r2SCAN run on Sr2RhGa2 (space group C2/m) finished: occupation n_4d per Rh atom = 8.6, occupied Rh 4d band center relative to the Fermi level = -2.22 eV, occupation n_4s per Ga atom = 1.5, occupied Ga 4s band center relative to the Fermi level = -6.12 eV, occupation n_4p per Ga atom = 2.5, occupied Ga 4p band center relative to the Fermi level = -1.87 eV
r2SCAN run on CdC7H2O6·3H2O (space group P1) finished: occupation n_2p per O atom = 4.8, centroid of the occupied O 2p PDOS (E_VBM = 0) = -3.29 eV
r2SCAN+U run on NiGeF6 (space group P-31c) finished: occupation n_2p per F atom = 5.6, centroid of the occupied F 2p PDOS (E_VBM = 0) = -2.71 eV
r2SCAN+rVV10 run on SnTlIF2 (space group P21/m) finished: occupation n_6s per Tl atom = 1.9, centroid of the occupied Tl 6s PDOS (E_VBM = 0) = -3.85 eV, occupation n_6p per Tl atom = 0.8, centroid of the occupied Tl 6p PDOS (E_VBM = 0) = -3.79 eV, occupation n_5s per Sn atom = 1.7, centroid of the occupied Sn 5s PDOS (E_VBM = 0) = -4.32 eV
r2SCAN+U run on CuCs2F4 (space group Cmce) finished: occupation n_5p per Cs atom = 5.9, centroid of the occupied Cs 5p PDOS (E_VBM = 0) = -5.84 eV, occupation n_3d per Cu atom = 9.1, centroid of the occupied Cu 3d PDOS (E_VBM = 0) = -2.55 eV, occupation n_2p per F atom = 5.8, centroid of the occupied F 2p PDOS (E_VBM = 0) = -2.12 eV
r2SCAN run on La2CN3Cl (space group Cmmm) finished: occupation n_2p per N atom = 3.8, centroid of the occupied N 2p PDOS (E_VBM = 0) = -3.06 eV, occupation n_3p per Cl atom = 5.5, centroid of the occupied Cl 3p PDOS (E_VBM = 0) = -3.80 eV
r2SCAN+rVV10 run on C6H20N3O8P (space group P21) finished: occupation n_2p per C atom = 2.7, centroid of the occupied C 2p PDOS (E_VBM = 0) = -4.88 eV, occupation n_1s per H atom = 0.5, centroid of the occupied H 1s PDOS (E_VBM = 0) = -6.10 eV, occupation n_3p per P atom = 1.1, centroid of the occupied P 3p PDOS (E_VBM = 0) = -4.58 eV
r2SCAN run on Pd2Ta3 (space group I4/mmm) finished: occupation n_5d per Ta atom = 3.9, occupied Ta 5d band center relative to the Fermi level = -2.29 eV, occupation n_4d per Pd atom = 9.2, occupied Pd 4d band center relative to the Fermi level = -3.64 eV
r2SCAN+U run on CuCd2As2O8 (space group P-1) finished: occupation n_3d per Cu atom = 9.2, centroid of the occupied Cu 3d PDOS (E_VBM = 0) = -3.28 eV, occupation n_4d per Cd atom = 9.9, centroid of the occupied Cd 4d PDOS (E_VBM = 0) = -6.24 eV, occupation n_4s per As atom = 0.5, centroid of the occupied As 4s PDOS (E_VBM = 0) = -8.64 eV
r2SCAN run on GaYLa2C (space group P4/mmm) finished: occupation n_4p per Ga atom = 2.5, occupied Ga 4p band center relative to the Fermi level = -0.88 eV, occupation n_2p per C atom = 3.2, occupied C 2p band center relative to the Fermi level = -1.82 eV
r2SCAN run on Pt3Ni3Mn2 (space group Pmmm) finished: occupation n_3d per Mn atom = 5.6, occupied Mn 3d band center relative to the Fermi level = -2.63 eV, occupation n_3d per Ni atom = 8.8, occupied Ni 3d band center relative to the Fermi level = -1.91 eV, occupation n_5d per Pt atom = 9.1, occupied Pt 5d band center relative to the Fermi level = -3.56 eV
r2SCAN run on Al17La2 (space group R-3m) finished: occupation n_5d per La atom = 2.3, occupied La 5d band center relative to the Fermi level = -2.54 eV, occupation n_4f per La atom = 0.2, occupied La 4f band center relative to the Fermi level = -1.18 eV, occupation n_3p per Al atom = 2.0, occupied Al 3p band center relative to the Fermi level = -4.08 eV
r2SCAN+rVV10 run on Ga2InTe4 (space group I-42m) finished: occupation n_5s per Te atom = 1.7, occupied Te 5s band center relative to the Fermi level = -12.28 eV, occupation n_5p per Te atom = 4.2, occupied Te 5p band center relative to the Fermi level = -3.84 eV
r2SCAN run on AuAg8Mg2 (space group C2/m) finished: occupation n_4d per Ag atom = 9.9, occupied Ag 4d band center relative to the Fermi level = -4.97 eV, occupation n_5d per Au atom = 9.8, occupied Au 5d band center relative to the Fermi level = -4.31 eV
r2SCAN run on Zn3Ca (space group Cmcm) finished: occupation n_3d per Zn atom = 10, occupied Zn 3d band center relative to the Fermi level = -7.39 eV
r2SCAN run on Nb4MoRh (space group P2/m) finished: occupation n_4d per Nb atom = 4.2, occupied Nb 4d band center relative to the Fermi level = -2.23 eV, occupation n_4d per Mo atom = 5.3, occupied Mo 4d band center relative to the Fermi level = -2.22 eV, occupation n_4d per Rh atom = 8.2, occupied Rh 4d band center relative to the Fermi level = -3.27 eV